Compound, Space group, Case, Functional, "Near-Fermi-level density of states (DOS, window half-width ≈ 0.4 eV) [states/eV per atom]"
Cu4Hf3Si4, "C2/m, #12", "In_Si defect (3-fold site), substituted fraction x = 1/12", SG4, 0.385
TiAl3 (titanium trialuminide), "I4/mmm, #139", "Zr_Ti defect (site 1 of 2), 12.5% Zr doping", DFT-PBEsol, 0.378